First-principles data

| Crystal | Symmetry | Functional | Total magnetic moment per atom [μ_B/atom] |
|---|---|---|---|
| BaP$_2$N$_4$ | Ima2 | GGA-PBE | 0.00 |
| tetragonal BiOBr | P4/nmm | r2SCANh | 0.00 |